Calculated properties

## KBa₃CuO₄ in I4mm, #107
r²SCAN results
density: 5.20 g/cm³
energy above competing phases: 10 meV/atom